Q: What does DFT-PBE give for Zn2SeTe [P3m1] (+3% uniaxial strain along [0001], other dimensions held)?
A: The frequency of the lowest Γ-point optical mode (negative values denote imaginary frequencies) is 48.07 cm-1.

Q: What does DFT-PBEsol give for Ru₃Pd₂Ge₂Si₃ [Cmmm]?
A: The frequency of the lowest Γ-point optical mode (negative values denote imaginary frequencies) is 23.36 cm-1.

Q: What does PET-MAD-S 1.6 (machine-learned potential) give for Cd₅SSe₂Te₂ [Imm2]?
A: The frequency of the lowest Γ-point optical mode (negative values denote imaginary frequencies) is -38.85 cm-1.

Q: What does PET-OMat-S (machine-learned potential) give for Ag₅CuSn₂ [Pm]?
A: The frequency of the lowest Γ-point optical mode (negative values denote imaginary frequencies) is 50.85 cm-1.

Task: estimate the PET-OMAD-S (machine-learned potential) result for Ba₂BiTaO₆ [I4/m].
Answer: frequency of the lowest Γ-point optical mode (negative values denote imaginary frequencies) -49.20 cm-1

Q: What does SevenNet-0+D3(BJ) (machine-learned potential) give for PbLaScO₄ [I4mm]?
A: The frequency of the lowest Γ-point optical mode (negative values denote imaginary frequencies) is -66.18 cm-1.

Q: What does PET-OMat-S (machine-learned potential) give for In₂AlN₂As [Pm]?
A: The frequency of the lowest Γ-point optical mode (negative values denote imaginary frequencies) is 40.73 cm-1.

Q: What does DFT-r2SCAN give for alpha-Li₃N (+2% biaxial strain in the (0001) plane)?
A: The frequency of the lowest Γ-point optical mode (negative values denote imaginary frequencies) is 68.89 cm-1, the average ε_∞ is 5.128 and the mean long-wavelength refractive index is 2.264.
Measurements on unstrained Li3N (P6/mmm) find a refractive index of 2.12 (at 589 nm).

Task: estimate the PET-MAD-S 1.6 (machine-learned potential) result for Cd5S2SeTe2 [R3m].
Answer: frequency of the lowest Γ-point optical mode (negative values denote imaginary frequencies) 23.06 cm-1

Task: estimate the DFT-PBEsol result for HfSnO4 [Cmmm] (+0.8% biaxial strain in the (001) plane).
Answer: frequency of the lowest Γ-point optical mode (negative values denote imaginary frequencies) 119.8 cm-1

Task: estimate the PET-OMat-S (machine-learned potential) result for ordered PtGa₁.₇₅Al₀.₂₅ [Amm2].
Answer: frequency of the lowest Γ-point optical mode (negative values denote imaginary frequencies) 50.10 cm-1

Task: estimate the DFT (LDA) result for SiC [P63/mmc].
Answer: frequency of the lowest Γ-point optical mode (negative values denote imaginary frequencies) 183.6 cm-1

Task: estimate the DFT-PBE result for YScAl₂O₆ [P2₁/c].
Answer: frequency of the lowest Γ-point optical mode (negative values denote imaginary frequencies) -117.6 cm-1

Q: What does PET-MAD-S 1.6 (machine-learned potential) give for Li₃Cd [Fm3̄m]?
A: The frequency of the lowest Γ-point optical mode (negative values denote imaginary frequencies) is 183.9 cm-1.

Task: estimate the DFT-PBEsol result for Ta₂O₅ [Cmmm] (+1.6% biaxial strain in the (001) plane) (remark: doubtful).
Answer: frequency of the lowest Γ-point optical mode (negative values denote imaginary frequencies) -70.43 cm-1

Q: What does DFT-PBE give for MoW3 [Fm-3m] (on the lattice of Nb3Mo)?
A: The frequency of the lowest Γ-point optical mode (negative values denote imaginary frequencies) is 138.8 cm-1.